At the BEEF-vdW level, orthorhombic Ta2LaN4 (space group Cmcm) shows a density of states within about 0.4 eV of the Fermi level of 0.177 states/eV per atom.
According to r2SCAN+SOC, cubic V3Ti (space group Fm-3m) has a density of states within about 0.4 eV of the Fermi level of 1.722 states/eV per atom.
According to HISS, a neutral N interstitial defect (N_i) in rhombohedral CoV3Ta2 (space group R-3m) (supercell of 24 atoms) has a density of states within about 0.4 eV of the Fermi level of 0.551 states/eV per atom.
According to HSE06, Sr substituting for Ca in Ca2RhAl3 (space group R-3m) (1 in 8) has a density of states within about 0.4 eV of the Fermi level of 0.401 states/eV per atom.
At the PBEsol level, neutral Cr on the Al site (Cr_Al) in trigonal Al3CrLa3Ge2 (space group P31m) (supercell of 27 atoms) (remark: doubtful) shows a density of states within about 0.4 eV of the Fermi level of 0.490 states/eV per atom, a spin polarisation near the Fermi level of -7.76 %, a net spin moment of the cell of 4.784 μB and a largest spin moment on one atom of 2.978 μB.
At the r2SCAN+rVV10+SOC level, Cl substituting for S (Cl_S) in tetragonal AgPt2S4 (space group I41/amd) (site fraction 1/16) shows a density of states within about 0.4 eV of the Fermi level of 0.278 states/eV per atom.
According to HSE06, Cu substituting for Ni (6-fold site) in Sr2CaNi7B2 (space group C2/m) (1 in 21) has a density of states within about 0.4 eV of the Fermi level of 0.246 states/eV per atom.
At the PBEsol level, a neutral Ca self-interstitial (Ca_i) in hexagonal Mg4Ca3 (space group P63/m) (supercell of 28 atoms) shows a density of states within about 0.4 eV of the Fermi level of 0.790 states/eV per atom.
According to HISS, a neutral Pt vacancy (site 4 of 5) in VMoPt14 (space group P4/mmm) (32-atom cell) has a density of states within about 0.4 eV of the Fermi level of 0.532 states/eV per atom, a spin polarisation near the Fermi level of 20.74 %, a net spin moment of the cell of 0.984 μB and a largest spin moment on one atom of 1.996 μB.
According to HSE06, a neutral C vacancy defect (Vac_C) (next to 1 Ge and 3 Si) in monoclinic Ge6Si5C3 (space group Cm) (supercell of 28 atoms) has a density of states within about 0.4 eV of the Fermi level of 0.100 states/eV per atom.
At the LDA level, triclinic Ga4Ag4TeSSe6 (space group P1) shows a density of states within about 0.4 eV of the Fermi level of 0.187 states/eV per atom.
According to r2SCAN, Pd substituting for Ni (Pd_Ni) (site 1 of 5) in tetragonal Ni14FeCr (space group P4/mmm) (site fraction 1/28) has a density of states within about 0.4 eV of the Fermi level of 1.079 states/eV per atom, a spin polarisation near the Fermi level of -43.66 %, a net spin moment of the cell of 30.97 μB and a largest spin moment on one atom of 3.201 μB.
According to r2SCAN, a neutral Ga-on-Sc antisite in ScV2Ga4 (space group I4/mmm) (28-atom cell) has a density of states within about 0.4 eV of the Fermi level of 0.529 states/eV per atom.
According to r2SCAN, cubic In5CaO8 (space group F-43m) has a density of states within about 0.4 eV of the Fermi level of 0.101 states/eV per atom.
According to r2SCAN+D3(BJ), Magnéli phase Ti5O9 has a density of states within about 0.4 eV of the Fermi level of 0.425 states/eV per atom, a spin polarisation near the Fermi level of 59.76 % and a largest spin moment on one atom of 0.459 μB.
At the LDA level, trigonal In4Cu3Ni5 (space group P3m1) shows a density of states within about 0.4 eV of the Fermi level of 0.565 states/eV per atom.
According to PBEsol, In substituting for Sn (In_Sn) in cubic SnY3C (space group Pm-3m) (site fraction 1/8) has a density of states within about 0.4 eV of the Fermi level of 0.406 states/eV per atom.
According to r2SCAN+SOC, Sn substituting for In (Sn_In) (next to 4 As) in monoclinic AlIn4N2As3 (space group Cm) (site fraction 1/12) has a density of states within about 0.4 eV of the Fermi level of 0.095 states/eV per atom.
At the HSE06 level, TaCuGe2 (space group P4/nmm) shows a density of states within about 0.4 eV of the Fermi level of 0.207 states/eV per atom.
According to HSEsol+SOC, tetragonal AlLaCa2N (space group P4/mmm) has a density of states within about 0.4 eV of the Fermi level of 0.628 states/eV per atom.
According to HSE06, Ta substituting for Hf (Ta_Hf) in trigonal AlAuNiHf (space group P-3m1) (site fraction 1/8) has a density of states within about 0.4 eV of the Fermi level of 0.321 states/eV per atom.
At the LDA level, neutral Si on the Co site (Si_Co) in tetragonal CoHfSi (space group P4/nmm) (supercell of 24 atoms) shows a density of states within about 0.4 eV of the Fermi level of 0.595 states/eV per atom.
At the r2SCAN level, orthorhombic Al2V6C (space group Immm) shows a density of states within about 0.4 eV of the Fermi level of 0.672 states/eV per atom.
According to HSE06, Pd substituting for Ni (Pd_Ni) (site 2 of 3) in orthorhombic Ni4Y2GeSb3 (space group C222) (site fraction 1/12) has a density of states within about 0.4 eV of the Fermi level of 0.341 states/eV per atom.
According to optB88-vdW, orthorhombic Ti2CaO4 (space group Cmcm) has a density of states within about 0.4 eV of the Fermi level of 0.445 states/eV per atom.
According to r2SCAN+rVV10+SOC, monoclinic Pd3Ag5Pt2Nb2 (space group Cm) has a density of states within about 0.4 eV of the Fermi level of 0.566 states/eV per atom.
According to vdW-DF3-opt2, Pd substituting for Sn (Pd_Sn) in Cu3Au-type SnPt3 (site fraction 1/8) has a density of states within about 0.4 eV of the Fermi level of 0.630 states/eV per atom.
At the LDA level, TiMnTe4 (space group P-3m1) shows a density of states within about 0.4 eV of the Fermi level of 0.679 states/eV per atom, a spin polarisation near the Fermi level of -17.91 % and a largest spin moment on one atom of 2.810 μB.
At the BEEF-vdW level, neutral Sc on the Pd site (Sc_Pd) (site 3 of 5) in tetragonal AgPd14Sc (space group P4/mmm) (supercell of 32 atoms) shows a density of states within about 0.4 eV of the Fermi level of 1.035 states/eV per atom.
At the r2SCAN level, a neutral Co vacancy defect (Vac_Co) in pyrite cobalt disulphide (supercell of 24 atoms) shows a density of states within about 0.4 eV of the Fermi level of 0.303 states/eV per atom, a spin polarisation near the Fermi level of 98.72 %, a net spin moment of the cell of 5.001 μB and a largest spin moment on one atom of 0.850 μB.
According to r2SCAN, Zr substituting for Ti in L12 TiCo3 (space group Pm-3m) (1 in 8) (remark: doubtful) has a density of states within about 0.4 eV of the Fermi level of 0.754 states/eV per atom, a spin polarisation near the Fermi level of -86.49 %, a net spin moment of the cell of 23.05 μB and a largest spin moment on one atom of 1.367 μB.
At the r2SCAN level, Hf substituting for La (13-fold site) in La3Zn2 (space group I4/mmm) (1 in 15) shows a density of states within about 0.4 eV of the Fermi level of 0.956 states/eV per atom.